low-density amorphous InGaZnO₄ (5.53 g/cm³), O atom (bonded to 3 In; to 4 In without the defect; 2.52 Å from the defect) at an O vacancy holding two H (charge 0; as two H on metals; the missing O was bonded to 3 In and 1 Ga; nearest metals Ga at 1.9 Å, In at 2.3 Å, In at 2.4 Å, In at 2.8 Å and In at 3.6 Å) by r²SCAN (remark: such values missed their lab check; a learned potential made the glass; includes a lasting rearrangement of the glass) => ¹⁷O C_Q -4.15 MHz, EFG tensor asymmetry 0.85